First-principles data

- stibnite Sb2S3 in Pnma, +0.75% uniaxial strain along [001]: r2SCAN+D3(BJ) calculated E_g (direct) 1.597 eV; vs measured: unstrained Sb2S3 (Pnma): smallest direct gap = 1.72 eV (single crystal, optical absorption)